DFT results

| formula | case | functional | remark | segregation energy from the same sort of site in bulk CoSi₂ (negative if bound) at the most stable site [eV] |
|---|---|---|---|---|
| Σ11 (113) symmetric tilt grain boundary about the [1-10] axis in fluorite CoSi₂, with Al substituting for Si | 1.07 at/nm² of solute | RPBE | not checked against measurements | -0.55 |